1.56 at.% O-substituted Ge (Fd-3m, impurity density 6.8×10²⁰ cm⁻³), periodic array of neutral dopants, at the undoped r2SCAN lattice, site symmetry mm2, no spin-orbit coupling, conduction band edge taken at L / LAK on r2SCAN geometries (remark: not checked against measurements; another form is close in energy, and other methods may prefer it; other states lie between the host-like edges) / calculated gap between the doped cell's filled and empty bands (at the sampled k-points) 0.011 eV